Task: estimate the PBEsol result for BaO3Pd (P63mc).
Answer: E_f -1.60 eV/atom

Task: estimate the r2SCAN result for W3GaC2 (P63/mmc).
Answer: electronic DOS in a window of about ±0.4 eV centered on the Fermi energy 0.567 states/eV per atom

Task: estimate the r2SCAN result for C3HfTa2V (R3m).
Answer: E_f -0.70 eV/atom

Task: estimate the PBEsol result for MgS2Se2Zn3 (Cmm2).
Answer: calculated minimum vertical band gap 1.732 eV